{"formula": "(110) CaLaS2 surface", "sg": "P4/mmm", "case": "14.3 Å thin film", "xc": "DFT-r2SCAN", "avg. NN distance r_NN [angstrom]": 2.848, "film thickness (nucleus to nucleus) [angstrom]": 11.88, "shortest interatomic distance d_min [angstrom]": 2.773}
{"formula": "Ca2AuGa", "sg": "P4/mmm", "case": "(110) surface, 5.0 Å film", "xc": "DFT-PBEsol", "avg. NN distance r_NN [angstrom]": 2.940, "film thickness (nucleus to nucleus) [angstrom]": 2.855, "shortest interatomic distance d_min [angstrom]": 2.912}